At the PBEsol level, a 2D slab of ordered BiBr0.5I0.5Cl2 (remark: doubtful) shows an electron affinity of 4.26 eV.